compound	case	theory	remark	result
aqueous [InBr(H2O)5]²⁺	octahedral, singlet	ωB97M-V/SMD//B3LYP-D4 with no outer waters	-	HOMO energy -10.409 eV; orbital energy of the possibly diffuse LUMO -0.224 eV; solvation energy from a continuum solvent model -1045.2 kJ/mol; molecular dipole moment referenced to the center of mass 21.93 D
the gas-phase ion-pair formation e⁻ + AlMe2(OSiH3) → AlMe2⁺ + SiH3O⁻ + e⁻	-	r2SCAN-D4//ωB97X-D3(BJ)	not checked against measurements	thermochemical onset at 0 K 8.82 eV
single Pt adatom on Pt(111) under 3% biaxial compressive strain	-	r2SCAN+rVV10	the program warned about an electronic state	distance to the closest Pt atom at the energetically most favorable site 2.55 Å; vertical distance above the outermost atom of the clean surface, at the minimum-energy site 1.95 Å; Bader charge q in the most favorable site 0.00 e; abs(μ_spin) on the adatom (Hirshfeld, lowest site) 0.00 μ_B; energy in the hcp hollow less that in the fcc hollow 0.198 eV
adsorbate-free Rh (111) facet	Cl atom (bonded to 3 Rh of the surface; one of 2 alike) of reacted InCl3 (split into ClIn (on Rh) and 2 × Cl (on Rh)), at a coverage of 1.01/nm²	PBEsol ΔSCF on r2SCAN+rVV10 geometries	not checked against measurements; other products may be lower	Cl 2p3/2 core-level shift (CLS) from Cl bound to In in gas-phase InCl3 after conversion to the vacuum scale by adding the adsorbate-free surface's work function -1.90 eV